Relaxed structures from a DFT study of AlEt3 adsorbed on bare GaN(10-10)

They can include metastable forms and reference structures, such as a clean host or a free molecule. Learned potentials proposed many of the starting structures, and made any amorphous part.

A slab (AlC6Ga48H15N48), relaxed in r2SCAN+rVV10 with the first 48 atoms held:
118
Lattice="10.8451 0 0 -4.9375 9.0948 0 0 0 30" pbc="T T F"
N 8.517 0.959 5
N 0.464 2.475 5
N 3.256 3.991 5
N 6.048 5.507 5
N -2.005 7.022 5
N 0.787 8.538 5
Ga 1.319 0.9 5.248
Ga 4.111 2.416 5.248
Ga 6.903 3.932 5.249
Ga -1.15 5.448 5.248
Ga 1.642 6.963 5.248
Ga 4.434 8.479 5.248
Ga 6.825 0.746 5.797
Ga -1.228 2.262 5.797
Ga 1.564 3.777 5.797
Ga 4.356 5.293 5.797
Ga -3.697 6.809 5.797
Ga -0.904 8.325 5.797
N 3.105 0.939 5.881
N 5.897 2.455 5.882
N -2.155 3.97 5.882
N 0.637 5.486 5.881
N 3.429 7.002 5.881
N -4.624 8.518 5.881
N 7.118 0.207 7.729
N -0.935 1.723 7.729
N 1.857 3.238 7.729
N 4.649 4.754 7.729
N -3.404 6.27 7.729
N -0.612 7.786 7.729
Ga -0.011 0.02 7.779
Ga 2.781 1.536 7.779
Ga 5.574 3.052 7.779
Ga -2.48 4.567 7.779
Ga 0.313 6.083 7.779
Ga 3.105 7.599 7.779
N 1.699 0.199 8.649
Ga 8.215 1.515 8.622
N 4.491 1.715 8.649
Ga 0.163 3.03 8.622
N 7.283 3.232 8.65
Ga 2.955 4.546 8.622
N -0.769 4.747 8.649
Ga 5.747 6.062 8.622
N 2.023 6.262 8.649
Ga -2.306 7.577 8.622
N 4.815 7.778 8.649
Ga 0.486 9.093 8.622
Ga 1.402 0.753 10.508
N 8.512 0.957 10.482
Ga 4.19 2.267 10.512
N 0.466 2.47 10.476
Ga 6.979 3.794 10.507
N 3.257 3.986 10.483
Ga -1.081 5.317 10.491
N 6.059 5.512 10.478
Ga 1.717 6.828 10.498
N -2.003 7.026 10.477
Ga 4.516 8.339 10.504
N 0.768 8.53 10.491
Ga -1.239 2.284 11.343
Ga 1.549 3.795 11.346
Ga 4.348 5.327 11.337
Ga 6.795 0.771 11.351
N 3.089 0.971 11.406
N 5.889 2.483 11.401
N -2.151 3.997 11.406
N 0.615 5.499 11.388
Ga -3.7 6.859 11.372
N 3.416 7.026 11.382
Ga -0.948 8.352 11.402
N -4.641 8.553 11.395
N 7.118 0.181 13.241
N -0.919 1.717 13.243
N 4.673 4.722 13.235
Ga 0.36 6.107 13.244
N -3.395 6.252 13.216
Ga 2.789 1.46 13.347
Ga 5.588 3.008 13.333
N 1.851 3.205 13.255
Ga 8.337 4.549 13.275
Ga 3.136 7.58 13.3
N -0.632 7.757 13.278
Ga -4.893 9.083 13.332
Ga 2.892 4.673 13.843
Ga 5.332 0.122 13.935
Ga 8.134 1.646 13.861
Ga 0.093 3.152 13.92
Ga 5.674 6.211 13.857
N 4.486 1.721 14.141
N 7.297 3.233 14.132
N 2.04 6.248 14.068
N 4.812 7.793 14.112
N 1.709 0.173 14.15
N -0.767 4.806 14.181
Ga -2.372 7.607 14.198
H 1.28 8.026 15.554
H -0.077 2.449 15.928
H 6.915 5.129 15.914
Al -0.927 5.449 15.963
H 6.063 6.696 16.151
C -2.611 6.881 16.237
C 6.929 6.09 16.446
H -2.823 7.949 16.382
H -0.227 8.549 16.411
C 0.713 7.99 16.501
H 8.518 3.389 16.729
H 1.471 6.006 16.782
C 0.503 6.514 16.846
C -0.25 2.834 16.962
C -1.389 3.855 17.047
H -1.964 6.75 17.12
H 1.329 8.536 17.222
H 0.711 3.242 17.288
H -0.426 1.911 17.523
H 6.767 5.848 17.5
H 0.212 6.453 17.908
H -1.519 4.125 18.102

A slab (AlC6Ga48H15N48), relaxed in r2SCAN+rVV10 with the first 48 atoms held:
118
Lattice="10.8451 0 0 -4.9375 9.0948 0 0 0 30" pbc="T T F"
N 8.517 0.959 5
N 0.464 2.475 5
N 3.256 3.991 5
N 6.048 5.507 5
N -2.005 7.022 5
N 0.787 8.538 5
Ga 1.319 0.9 5.248
Ga 4.111 2.416 5.248
Ga 6.903 3.932 5.249
Ga -1.15 5.448 5.248
Ga 1.642 6.963 5.248
Ga 4.434 8.479 5.248
Ga 6.825 0.746 5.797
Ga -1.228 2.262 5.797
Ga 1.564 3.777 5.797
Ga 4.356 5.293 5.797
Ga -3.697 6.809 5.797
Ga -0.904 8.325 5.797
N 3.105 0.939 5.881
N 5.897 2.455 5.882
N -2.155 3.97 5.882
N 0.637 5.486 5.881
N 3.429 7.002 5.881
N -4.624 8.518 5.881
N 7.118 0.207 7.729
N -0.935 1.723 7.729
N 1.857 3.238 7.729
N 4.649 4.754 7.729
N -3.404 6.27 7.729
N -0.612 7.786 7.729
Ga -0.011 0.02 7.779
Ga 2.781 1.536 7.779
Ga 5.574 3.052 7.779
Ga -2.48 4.567 7.779
Ga 0.313 6.083 7.779
Ga 3.105 7.599 7.779
N 1.699 0.199 8.649
Ga 8.215 1.515 8.622
N 4.491 1.715 8.649
Ga 0.163 3.03 8.622
N 7.283 3.232 8.65
Ga 2.955 4.546 8.622
N -0.769 4.747 8.649
Ga 5.747 6.062 8.622
N 2.023 6.262 8.649
Ga -2.306 7.577 8.622
N 4.815 7.778 8.649
Ga 0.486 9.093 8.622
Ga 1.391 0.772 10.491
N 8.533 0.971 10.491
Ga 4.185 2.277 10.506
N 0.46 2.475 10.477
Ga 6.984 3.784 10.513
N 3.246 3.984 10.478
Ga -1.072 5.298 10.508
N 6.051 5.504 10.483
Ga 1.715 6.818 10.504
N -2.002 7.018 10.476
Ga 4.507 8.343 10.498
N 0.792 8.541 10.482
Ga 4.332 5.318 11.338
Ga -3.703 6.832 11.346
Ga -0.917 8.346 11.343
Ga 6.821 0.785 11.351
N 3.081 0.95 11.406
Ga -1.227 2.313 11.402
N 5.878 2.477 11.401
Ga 1.525 3.808 11.372
N -2.173 4.002 11.406
N 0.616 5.519 11.395
N 3.416 7.026 11.382
N -4.623 8.543 11.388
N 7.14 0.193 13.242
N 1.866 3.221 13.216
N 4.662 4.716 13.235
N -0.616 7.769 13.243
Ga 5.851 9.088 13.245
Ga 2.811 1.55 13.275
N -0.9 1.723 13.278
Ga 5.602 3.015 13.333
Ga -2.421 4.52 13.348
Ga 0.31 6.019 13.332
N -3.373 6.258 13.255
Ga 3.103 7.562 13.3
Ga 5.674 6.184 13.843
Ga 5.357 0.139 13.861
Ga 8.161 1.658 13.936
Ga 2.869 4.688 13.858
Ga -2.371 7.703 13.92
N 4.482 1.705 14.132
N 7.281 3.239 14.141
N 2.012 6.273 14.112
N 4.817 7.756 14.068
N 1.648 0.23 14.181
Ga 0.173 3.102 14.198
N -0.753 4.725 14.15
H 8.678 0.264 15.557
H 3.098 3.058 15.915
H -1.696 7.467 15.933
Al 1.196 0.714 15.963
H 2.248 4.627 16.15
C 0.91 2.907 16.237
H 9.058 1.81 16.421
C 2.285 3.571 16.445
H 0.13 3.667 16.381
C 9.018 0.716 16.505
H 3.686 0.779 16.723
C 10.372 0.089 16.845
H 5.337 8.097 16.771
C 2.787 0.244 17.046
C -1.907 7.828 16.968
H 0.667 2.294 17.12
H 8.226 0.492 17.227
H -2.764 7.242 17.312
H 2.575 3.575 17.499
H -1.026 7.48 17.517
H 10.583 0.293 17.908
H 2.635 0.505 18.101

A slab (AlC6Ga48H15N48), relaxed in r2SCAN+rVV10 with the first 48 atoms held:
118
Lattice="10.8451 0 0 -4.9375 9.0948 0 0 0 30" pbc="T T F"
N 8.517 0.959 5
N 0.464 2.475 5
N 3.256 3.991 5
N 6.048 5.507 5
N -2.005 7.022 5
N 0.787 8.538 5
Ga 1.319 0.9 5.248
Ga 4.111 2.416 5.248
Ga 6.903 3.932 5.249
Ga -1.15 5.448 5.248
Ga 1.642 6.963 5.248
Ga 4.434 8.479 5.248
Ga 6.825 0.746 5.797
Ga -1.228 2.262 5.797
Ga 1.564 3.777 5.797
Ga 4.356 5.293 5.797
Ga -3.697 6.809 5.797
Ga -0.904 8.325 5.797
N 3.105 0.939 5.881
N 5.897 2.455 5.882
N -2.155 3.97 5.882
N 0.637 5.486 5.881
N 3.429 7.002 5.881
N -4.624 8.518 5.881
N 7.118 0.207 7.729
N -0.935 1.723 7.729
N 1.857 3.238 7.729
N 4.649 4.754 7.729
N -3.404 6.27 7.729
N -0.612 7.786 7.729
Ga -0.011 0.02 7.779
Ga 2.781 1.536 7.779
Ga 5.574 3.052 7.779
Ga -2.48 4.567 7.779
Ga 0.313 6.083 7.779
Ga 3.105 7.599 7.779
N 1.699 0.199 8.649
Ga 8.215 1.515 8.622
N 4.491 1.715 8.649
Ga 0.163 3.03 8.622
N 7.283 3.232 8.65
Ga 2.955 4.546 8.622
N -0.769 4.747 8.649
Ga 5.747 6.062 8.622
N 2.023 6.262 8.649
Ga -2.306 7.577 8.622
N 4.815 7.778 8.649
Ga 0.486 9.093 8.622
Ga 1.396 0.761 10.507
N 8.516 0.953 10.48
Ga 4.18 2.286 10.491
N 0.475 2.479 10.475
Ga 6.978 3.798 10.501
N 3.26 3.995 10.475
Ga -1.068 5.308 10.505
N 6.029 5.5 10.492
Ga 1.726 6.817 10.509
N -2.01 7.02 10.482
Ga 4.515 8.329 10.512
N 0.789 8.533 10.476
Ga 6.808 0.763 11.346
Ga -1.238 2.293 11.33
Ga -0.915 8.345 11.344
N 3.112 0.964 11.407
N 5.876 2.468 11.392
Ga 1.563 3.827 11.366
N -2.168 3.994 11.387
Ga 4.313 5.32 11.406
N 0.62 5.521 11.398
Ga 7.119 6.833 11.353
N 3.413 7.034 11.404
N -4.63 8.545 11.402
N -0.916 1.686 13.224
Ga 5.618 3.079 13.248
N 1.871 3.223 13.205
N 7.445 6.244 13.247
N -0.596 7.778 13.246
N 7.11 0.176 13.252
Ga 2.752 1.522 13.274
Ga -2.447 4.545 13.309
N 4.629 4.727 13.279
Ga 0.373 6.05 13.337
Ga 3.116 7.527 13.345
Ga 5.914 9.071 13.334
Ga 8.152 1.64 13.841
Ga 0.091 3.174 13.827
Ga 5.354 0.119 13.924
Ga 5.657 6.184 13.941
Ga -2.389 7.716 13.865
N 1.712 0.209 14.138
N 7.299 3.214 14.078
N -0.762 4.75 14.12
N 4.812 7.786 14.14
N 4.492 1.776 14.19
Ga 2.889 4.586 14.219
N 2.036 6.247 14.151
H 6.615 4.955 15.535
H 1.477 3.871 15.85
H 0.312 8.45 15.888
Al 4.339 2.401 15.973
C 2.531 3.847 16.171
H 5.082 5.593 16.276
C 5.99 4.999 16.441
H 2.505 2.832 16.626
H 3.058 0.294 16.8
H 6.629 2.996 16.83
C 5.687 3.558 16.85
H 2.569 5.895 16.852
C 0.216 8.869 16.918
C 4.006 0.778 17.066
H 6.131 0.202 17.16
H 6.582 5.554 17.176
C 2.668 4.896 17.28
H 0.099 7.958 17.515
H 3.625 4.836 17.793
H 5.373 3.548 17.903
H 1.884 4.775 18.032
H 3.926 1.039 18.128

A slab (AlC6Ga48H15N48), relaxed in r2SCAN+rVV10 with the first 48 atoms held:
118
Lattice="10.8451 0 0 -4.9375 9.0948 0 0 0 30" pbc="T T F"
N 8.517 0.959 5
N 0.464 2.475 5
N 3.256 3.991 5
N 6.048 5.507 5
N -2.005 7.022 5
N 0.787 8.538 5
Ga 1.319 0.9 5.248
Ga 4.111 2.416 5.248
Ga 6.903 3.932 5.249
Ga -1.15 5.448 5.248
Ga 1.642 6.963 5.248
Ga 4.434 8.479 5.248
Ga 6.825 0.746 5.797
Ga -1.228 2.262 5.797
Ga 1.564 3.777 5.797
Ga 4.356 5.293 5.797
Ga -3.697 6.809 5.797
Ga -0.904 8.325 5.797
N 3.105 0.939 5.881
N 5.897 2.455 5.882
N -2.155 3.97 5.882
N 0.637 5.486 5.881
N 3.429 7.002 5.881
N -4.624 8.518 5.881
N 7.118 0.207 7.729
N -0.935 1.723 7.729
N 1.857 3.238 7.729
N 4.649 4.754 7.729
N -3.404 6.27 7.729
N -0.612 7.786 7.729
Ga -0.011 0.02 7.779
Ga 2.781 1.536 7.779
Ga 5.574 3.052 7.779
Ga -2.48 4.567 7.779
Ga 0.313 6.083 7.779
Ga 3.105 7.599 7.779
N 1.699 0.199 8.649
Ga 8.215 1.515 8.622
N 4.491 1.715 8.649
Ga 0.163 3.03 8.622
N 7.283 3.232 8.65
Ga 2.955 4.546 8.622
N -0.769 4.747 8.649
Ga 5.747 6.062 8.622
N 2.023 6.262 8.649
Ga -2.306 7.577 8.622
N 4.815 7.778 8.649
Ga 0.486 9.093 8.622
Ga 1.397 0.749 10.508
N 8.519 0.955 10.478
Ga 4.185 2.271 10.503
N 0.468 2.472 10.476
Ga 6.977 3.798 10.503
N 3.262 3.994 10.481
Ga -1.078 5.32 10.493
N 6.065 5.519 10.492
Ga 1.713 6.822 10.51
N -2.009 7.021 10.475
Ga 4.514 8.328 10.511
N 0.777 8.53 10.475
Ga 6.801 0.771 11.33
Ga -1.238 2.286 11.338
Ga 1.554 3.802 11.339
N 3.088 0.97 11.392
N 5.886 2.48 11.386
N -2.153 4 11.399
Ga 4.353 5.331 11.351
N 0.608 5.496 11.42
Ga -3.691 6.859 11.408
N 3.407 7.021 11.404
Ga -0.945 8.35 11.374
N 6.202 8.545 11.398
N 7.134 0.169 13.226
N -0.913 1.701 13.235
N 1.867 3.225 13.235
N 4.669 4.737 13.248
N -0.613 7.766 13.217
Ga 2.781 1.47 13.324
Ga 5.576 3.015 13.307
Ga 8.323 4.552 13.261
Ga 0.33 6.097 13.297
N -3.365 6.28 13.283
Ga 3.126 7.56 13.336
Ga -4.896 9.064 13.332
Ga 5.336 0.135 13.831
Ga 8.141 1.637 13.835
Ga 0.116 3.122 13.893
Ga 2.885 4.694 13.868
Ga 5.696 6.208 13.917
N 1.694 0.206 14.137
N 4.487 1.715 14.113
N 7.29 3.21 14.074
N 2.004 6.258 14.148
N 4.811 7.782 14.135
N -0.808 4.737 14.219
Ga -2.316 7.679 14.264
H 6.298 4.695 15.642
H 0.769 2.556 15.868
H -0.506 6.958 16.032
Al -1.17 4.957 16.055
C -1.551 7.327 16.115
H 4.009 0.329 16.326
C 6.632 5.098 16.609
H 6.676 6.194 16.561
H 1.322 4.972 16.676
H -2.142 6.666 16.762
C 0.668 2.918 16.918
H 7.869 3.368 16.881
C -1.47 8.659 16.887
C 0.445 4.43 17.049
C 7.98 4.457 16.95
H -2.476 9.048 17.039
H -0.154 2.333 17.339
H 5.844 4.853 17.327
H 1.596 2.565 17.376
H -0.986 8.535 17.859
H 8.204 4.657 18.011
H 0.368 4.672 18.114

A slab (AlC6Ga48H15N48), relaxed in r2SCAN+rVV10 with the first 48 atoms held:
118
Lattice="10.8451 0 0 -4.9375 9.0948 0 0 0 30" pbc="T T F"
N 8.517 0.959 5
N 0.464 2.475 5
N 3.256 3.991 5
N 6.048 5.507 5
N -2.005 7.022 5
N 0.787 8.538 5
Ga 1.319 0.9 5.248
Ga 4.111 2.416 5.248
Ga 6.903 3.932 5.249
Ga -1.15 5.448 5.248
Ga 1.642 6.963 5.248
Ga 4.434 8.479 5.248
Ga 6.825 0.746 5.797
Ga -1.228 2.262 5.797
Ga 1.564 3.777 5.797
Ga 4.356 5.293 5.797
Ga -3.697 6.809 5.797
Ga -0.904 8.325 5.797
N 3.105 0.939 5.881
N 5.897 2.455 5.882
N -2.155 3.97 5.882
N 0.637 5.486 5.881
N 3.429 7.002 5.881
N -4.624 8.518 5.881
N 7.118 0.207 7.729
N -0.935 1.723 7.729
N 1.857 3.238 7.729
N 4.649 4.754 7.729
N -3.404 6.27 7.729
N -0.612 7.786 7.729
Ga -0.011 0.02 7.779
Ga 2.781 1.536 7.779
Ga 5.574 3.052 7.779
Ga -2.48 4.567 7.779
Ga 0.313 6.083 7.779
Ga 3.105 7.599 7.779
N 1.699 0.199 8.649
Ga 8.215 1.515 8.622
N 4.491 1.715 8.649
Ga 0.163 3.03 8.622
N 7.283 3.232 8.65
Ga 2.955 4.546 8.622
N -0.769 4.747 8.649
Ga 5.747 6.062 8.622
N 2.023 6.262 8.649
Ga -2.306 7.577 8.622
N 4.815 7.778 8.649
Ga 0.486 9.093 8.622
Ga 1.368 0.75 10.468
N 8.506 0.956 10.488
Ga 4.211 2.293 10.467
N 0.457 2.474 10.481
Ga 6.967 3.783 10.529
N 3.259 3.995 10.479
Ga -1.09 5.307 10.507
N 6.058 5.515 10.489
Ga 1.728 6.839 10.505
N -2.004 7.021 10.475
Ga 4.524 8.345 10.528
N 0.787 8.538 10.474
N 3.112 0.93 11.258
Ga 1.524 3.848 11.31
Ga 6.785 0.758 11.393
Ga 9.588 2.285 11.359
N 8.664 3.988 11.411
Ga 4.351 5.33 11.35
N 0.614 5.535 11.382
Ga -3.683 6.85 11.394
N 3.427 7.033 11.415
Ga -0.895 8.308 11.407
N 5.85 2.471 11.453
N -4.613 8.565 11.452
Ga 2.795 1.518 12.99
N 7.098 0.204 13.248
N 1.869 3.22 13.192
N -0.91 1.689 13.271
Ga 8.345 4.547 13.337
N 4.661 4.711 13.26
Ga 0.305 6.1 13.313
N -3.389 6.28 13.256
Ga 3.13 7.61 13.339
N -0.619 7.798 13.255
Ga 0.068 0.005 13.389
Ga 5.546 2.977 13.39
Ga 0.078 3.194 13.846
Ga 2.862 4.713 13.827
Ga 8.131 1.642 13.895
Ga 5.68 6.201 13.873
N -0.779 4.758 14.088
N 2.021 6.279 14.11
N 1.831 0.321 14.185
N 4.321 1.666 14.205
N 7.254 3.218 14.154
N 4.847 7.792 14.15
Ga -2.28 7.555 14.261
Ga 0.49 9.061 14.262
Al 2.967 1.174 15.412
H 3.078 8.744 16.005
C -2.33 7.29 16.234
C 0.9 8.736 16.184
H 1.338 3.695 16.312
H 7.309 1.249 16.363
H 0.347 2.227 16.435
H -2.486 5.13 16.432
H 0.839 7.663 16.38
H -3.378 7.514 16.477
C 7.224 0.17 16.557
H -0.865 5.733 16.645
H -1.758 8.095 16.725
H 5.094 0.123 16.835
C 1.15 2.801 16.917
C -1.911 5.958 16.852
C 2.418 1.948 17.112
H 3.217 2.553 17.55
H 7.449 0.037 17.619
H 2.211 1.147 17.828
H 0.739 3.162 17.864
H -2.06 5.957 17.936

A slab (AlC6Ga48H15N48), relaxed in r2SCAN+rVV10 with the first 48 atoms held:
118
Lattice="10.8451 0 0 -4.9375 9.0948 0 0 0 30" pbc="T T F"
N 8.517 0.959 5
N 0.464 2.475 5
N 3.256 3.991 5
N 6.048 5.507 5
N -2.005 7.022 5
N 0.787 8.538 5
Ga 1.319 0.9 5.248
Ga 4.111 2.416 5.248
Ga 6.903 3.932 5.249
Ga -1.15 5.448 5.248
Ga 1.642 6.963 5.248
Ga 4.434 8.479 5.248
Ga 6.825 0.746 5.797
Ga -1.228 2.262 5.797
Ga 1.564 3.777 5.797
Ga 4.356 5.293 5.797
Ga -3.697 6.809 5.797
Ga -0.904 8.325 5.797
N 3.105 0.939 5.881
N 5.897 2.455 5.882
N -2.155 3.97 5.882
N 0.637 5.486 5.881
N 3.429 7.002 5.881
N -4.624 8.518 5.881
N 7.118 0.207 7.729
N -0.935 1.723 7.729
N 1.857 3.238 7.729
N 4.649 4.754 7.729
N -3.404 6.27 7.729
N -0.612 7.786 7.729
Ga -0.011 0.02 7.779
Ga 2.781 1.536 7.779
Ga 5.574 3.052 7.779
Ga -2.48 4.567 7.779
Ga 0.313 6.083 7.779
Ga 3.105 7.599 7.779
N 1.699 0.199 8.649
Ga 8.215 1.515 8.622
N 4.491 1.715 8.649
Ga 0.163 3.03 8.622
N 7.283 3.232 8.65
Ga 2.955 4.546 8.622
N -0.769 4.747 8.649
Ga 5.747 6.062 8.622
N 2.023 6.262 8.649
Ga -2.306 7.577 8.622
N 4.815 7.778 8.649
Ga 0.486 9.093 8.622
Ga 1.404 0.776 10.505
N 8.517 0.958 10.475
Ga 4.2 2.282 10.528
N 0.464 2.475 10.474
Ga 6.952 3.782 10.469
N 3.245 3.987 10.489
Ga -1.05 5.325 10.467
N 6.041 5.506 10.482
Ga 1.706 6.814 10.528
N -2.002 7.027 10.479
Ga 4.494 8.339 10.507
N 0.797 8.546 10.489
N -2.149 3.962 11.258
Ga 7.108 6.88 11.31
Ga 6.838 0.787 11.393
N 3.103 0.97 11.415
Ga -1.219 2.245 11.406
Ga 1.524 3.79 11.393
Ga 4.327 5.317 11.359
N 3.403 7.019 11.411
Ga -0.91 8.362 11.35
N -4.647 8.566 11.382
N 5.909 2.502 11.453
N 0.59 5.502 11.453
Ga -2.467 4.549 12.989
N 1.837 3.235 13.248
N -3.393 6.252 13.192
Ga -0.018 0.036 13.313
N 7.132 0.217 13.255
Ga 2.807 1.546 13.34
N 9.901 1.734 13.254
N 4.674 4.721 13.271
Ga 3.084 7.579 13.336
N -0.6 7.743 13.26
Ga 5.653 3.037 13.389
Ga 0.286 6.009 13.389
Ga 5.662 6.226 13.846
Ga -2.399 7.745 13.827
Ga 5.356 0.138 13.873
Ga 2.87 4.674 13.894
N 1.697 0.216 14.111
N 4.806 7.79 14.087
N 4.523 1.729 14.152
N 7.416 3.353 14.187
N -0.938 4.698 14.202
N 1.993 6.25 14.153
Ga 8.24 1.492 14.262
Ga 0.165 2.997 14.26
Al 8.555 4.208 15.411
H 2.74 2.676 16.014
C 8.178 1.217 16.234
C 0.563 2.668 16.184
H 6.94 6.73 16.328
H 0.5 1.595 16.378
H 2.034 4.276 16.372
H 3.051 8.152 16.408
H 7.131 1.454 16.47
H 5.944 5.266 16.452
C 1.948 3.197 16.564
H 4.679 8.73 16.643
H 8.758 2.01 16.734
H -0.184 3.15 16.831
C 3.634 8.969 16.841
C 6.752 5.835 16.932
C 8.016 4.976 17.116
H 2.168 3.06 17.627
H -2.026 5.575 17.557
H 7.809 4.171 17.828
H 6.349 6.195 17.882
H 3.473 8.959 17.924

A slab (AlC6Ga48H15N48), relaxed in r2SCAN+rVV10 with the first 48 atoms held:
118
Lattice="10.8451 0 0 -4.9375 9.0948 0 0 0 30" pbc="T T F"
N 8.517 0.959 5
N 0.464 2.475 5
N 3.256 3.991 5
N 6.048 5.507 5
N -2.005 7.022 5
N 0.787 8.538 5
Ga 1.319 0.9 5.248
Ga 4.111 2.416 5.248
Ga 6.903 3.932 5.249
Ga -1.15 5.448 5.248
Ga 1.642 6.963 5.248
Ga 4.434 8.479 5.248
Ga 6.825 0.746 5.797
Ga -1.228 2.262 5.797
Ga 1.564 3.777 5.797
Ga 4.356 5.293 5.797
Ga -3.697 6.809 5.797
Ga -0.904 8.325 5.797
N 3.105 0.939 5.881
N 5.897 2.455 5.882
N -2.155 3.97 5.882
N 0.637 5.486 5.881
N 3.429 7.002 5.881
N -4.624 8.518 5.881
N 7.118 0.207 7.729
N -0.935 1.723 7.729
N 1.857 3.238 7.729
N 4.649 4.754 7.729
N -3.404 6.27 7.729
N -0.612 7.786 7.729
Ga -0.011 0.02 7.779
Ga 2.781 1.536 7.779
Ga 5.574 3.052 7.779
Ga -2.48 4.567 7.779
Ga 0.313 6.083 7.779
Ga 3.105 7.599 7.779
N 1.699 0.199 8.649
Ga 8.215 1.515 8.622
N 4.491 1.715 8.649
Ga 0.163 3.03 8.622
N 7.283 3.232 8.65
Ga 2.955 4.546 8.622
N -0.769 4.747 8.649
Ga 5.747 6.062 8.622
N 2.023 6.262 8.649
Ga -2.306 7.577 8.622
N 4.815 7.778 8.649
Ga 0.486 9.093 8.622
Ga 1.405 0.776 10.505
N 8.518 0.958 10.475
Ga 4.201 2.282 10.528
N 0.464 2.475 10.474
Ga 6.952 3.782 10.469
N 3.245 3.987 10.489
Ga -1.05 5.325 10.467
N 6.041 5.506 10.481
Ga 1.706 6.814 10.528
N -2.002 7.026 10.479
Ga 4.494 8.339 10.507
N 0.798 8.546 10.489
N -2.149 3.962 11.258
Ga 7.109 6.88 11.31
Ga -0.91 8.362 11.35
Ga 6.839 0.787 11.394
N 3.104 0.969 11.415
Ga -1.218 2.245 11.407
Ga 1.524 3.789 11.393
Ga 4.327 5.317 11.359
N 3.403 7.019 11.411
N -4.647 8.566 11.382
N 5.909 2.502 11.453
N 0.59 5.502 11.453
Ga -2.466 4.549 12.99
N 1.838 3.235 13.248
N -3.392 6.252 13.192
Ga -0.018 0.036 13.313
N 7.133 0.217 13.255
Ga 2.807 1.546 13.34
N 9.902 1.735 13.254
N 4.675 4.721 13.271
Ga 3.084 7.578 13.337
N -0.599 7.742 13.26
Ga 5.654 3.037 13.39
Ga 0.286 6.008 13.39
Ga 5.662 6.226 13.846
Ga -2.398 7.745 13.827
Ga 5.357 0.137 13.873
Ga 2.871 4.674 13.895
N 1.697 0.215 14.11
N 4.806 7.79 14.087
N 4.524 1.728 14.151
N 7.416 3.352 14.187
N -0.938 4.697 14.203
N 1.993 6.249 14.154
Ga 8.242 1.491 14.262
Ga 0.166 2.997 14.26
Al 8.555 4.204 15.412
H 2.747 2.675 16.011
C 8.188 1.221 16.234
C 0.57 2.669 16.184
H 6.96 6.742 16.325
H 0.506 1.596 16.378
H 2.043 4.276 16.368
H 5.95 5.288 16.449
H 3.098 8.155 16.427
H 7.139 1.442 16.475
C 1.956 3.197 16.561
H 4.719 8.761 16.643
H 8.757 2.027 16.728
H -0.175 3.152 16.832
C 3.672 8.984 16.849
C 6.763 5.849 16.929
C 8.019 4.979 17.115
H 2.177 3.061 17.624
H -2.017 5.573 17.552
H 7.806 4.179 17.831
H 6.362 6.213 17.879
H 3.521 8.981 17.934
